Calculated properties

When the (11-20) face of trigonal Li2BaSrSb2 (lithium barium strontium antimonide) in P-3m1, trigonal (7.2 Å thick film) is calculated with HISS, the theoretical band gap is 1.4 eV.

We ran rev-vdW-DF2 on a 2D form of monoclinic WMo2Se3Te3 in Cm, monoclinic (2 monolayers) (remark: doubtful) and found that its ionization potential is 4.9 eV.